Within HSE06 with spin–orbit coupling, valence-band holes in Zn4InAs3 (space group R-3m) is found to have a thermopower S with 1e+18 carriers/cm³ at 300 K of -6 uV/K, a thermopower S with 1e+19 carriers/cm³ at 300 K of -6 uV/K, a thermopower S with 1e+20 carriers/cm³ at 300 K of -5 uV/K and a thermopower S with 1e+21 carriers/cm³ at 300 K of 4 uV/K.
Mobile electrons in CaTa2O6 (space group C2/m) was studied in r2SCAN with spin–orbit coupling, where its thermopower S with 1e+18 carriers/cm³ at 300 K equals -577 uV/K, its thermopower S with 1e+19 carriers/cm³ at 300 K equals -380 uV/K, its thermopower S with 1e+20 carriers/cm³ at 300 K equals -195 uV/K and its thermopower S with 1e+21 carriers/cm³ at 300 K equals -98 uV/K.
Within r2SCAN with spin–orbit coupling, electrons in ZnBeS2 (space group P-4m2) is found to have a thermopower S with 1e+18 carriers/cm³ at 300 K of -466 uV/K, a thermopower S with 1e+19 carriers/cm³ at 300 K of -273 uV/K, a thermopower S with 1e+20 carriers/cm³ at 300 K of -115 uV/K and a thermopower S with 1e+21 carriers/cm³ at 300 K of -36 uV/K.
Within HSE06 with spin–orbit coupling, mobile electrons in RbAlO2 (space group Fd-3m) is found to have a thermopower S with 1e+18 carriers/cm³ at 300 K of -373 uV/K, a thermopower S with 1e+19 carriers/cm³ at 300 K of -185 uV/K and a thermopower S with 1e+20 carriers/cm³ at 300 K of -54 uV/K.
Within r2SCAN with spin–orbit coupling, valence-band holes in Sr4ZrTi3O12 (space group Pmmm) is found to have a thermopower S with 1e+18 carriers/cm³ at 300 K of 706 uV/K, a thermopower S with 1e+19 carriers/cm³ at 300 K of 509 uV/K, a thermopower S with 1e+20 carriers/cm³ at 300 K of 315 uV/K and a thermopower S with 1e+21 carriers/cm³ at 300 K of 144 uV/K.
Electrons in CsSn2Cl5 (space group I4/mcm) was studied in HSE06 with spin–orbit coupling, where its thermopower S with 1e+18 carriers/cm³ at 300 K equals -512 uV/K, its thermopower S with 1e+19 carriers/cm³ at 300 K equals -315 uV/K, its thermopower S with 1e+20 carriers/cm³ at 300 K equals -131 uV/K and its thermopower S with 1e+21 carriers/cm³ at 300 K equals -88 uV/K.
Within r2SCAN with spin–orbit coupling, valence-band holes in YBiO3 (space group Pnma) is found to have a thermopower S with 1e+18 carriers/cm³ at 300 K of 551 uV/K, a thermopower S with 1e+19 carriers/cm³ at 300 K of 354 uV/K, a thermopower S with 1e+20 carriers/cm³ at 300 K of 171 uV/K and a thermopower S with 1e+21 carriers/cm³ at 300 K of 55 uV/K.
Within r2SCAN with spin–orbit coupling, holes in TlHoSe2 (space group R-3m) is found to have a thermopower S with 1e+18 carriers/cm³ at 300 K of 336 uV/K, a thermopower S with 1e+19 carriers/cm³ at 300 K of 155 uV/K and a thermopower S with 1e+20 carriers/cm³ at 300 K of 46 uV/K.